First-principles data

Crystal	Method	Remark	Result
MgWO4(010) with an Ir(001) overlayer	r2SCAN+rVV10 with HSE06 band edges	-	electron barrier 1.10 eV
Fm-3m NdSb(100) on I-4 BPO4(100)	r2SCAN+rVV10 with HSE06 band edges	this method failed a lab check: a barrier's change between two metals on one substrate; 4f levels left out	electron barrier 1.14 eV; hole barrier 8.49 eV